Computed values

Calculations on an In atom (neighbours O at 2.12, 2.16, 2.17, 2.25, 2.38 and 2.39 Å; nearest metal Zn at 3.20 Å; 4.92 Å from the defect) at an O vacancy (charge +1; the missing O was bonded to 1 Ga and 3 Zn; nearest metals Zn at 1.8 Å, Zn at 1.9 Å, Zn at 2.6 Å, Ga at 3.0 Å and In at 3.4 Å) in InGaZnO4 (amorphous) with LAK on r2SCAN geometries (remark: not checked against measurements; a learned potential made the glass; the isotropic part lacks core polarization; this form is never the stable one in HSE06) yield an a_iso(¹¹⁵In) of 45.3 MHz, a ¹¹⁵In hyperfine coupling tensor principal component (smallest in magnitude) of 44.8 MHz, an A_mid(¹¹⁵In) (hyperfine principal value of intermediate magnitude) of 45.0 MHz and a ¹¹⁵In A-tensor principal value (largest by absolute value) of 46.0 MHz.
With ωB97M-V//ωB97X-D3(BJ), we obtain for the reaction Zr(OH)3(g) + e⁻ → Zr(OH)2⁺(g) + OH(g) + 2e⁻ (remark: not checked against measurements) a thermodynamic threshold (T = 0 K) of 11.79 eV.